Simulation summary

formula & system & functional & remark & share of the named motion in the band [%] \\
\hline
amorphous SiO2 with 4.1 OH per nm² & band of the rock of CH2 bonded to C and N (mixed with the rock of CH3 bonded to C; the lower in wavenumber of 2 such; 3 modes per cell) at the reacting site after the step O-H* + Hf(NEtMe)4 → O-Hf(NEtMe)3* + HNEtMe, 1.5 nm² cell & r2SCAN+rVV10 & one small patch, and a learned potential made the glass; the product may have lower forms & 45 \\
Si(100)-(2×1), with one H on each dimer atom & band of the twist of CH2 bonded to C and N (3 modes per cell) at the reacting site after the step Si-H* + Hf(NEtMe)4 → Si-Hf(NEtMe)3* + HNEtMe, 1.2 nm² cell & r2SCAN+rVV10 & the product may have lower forms & 57 \\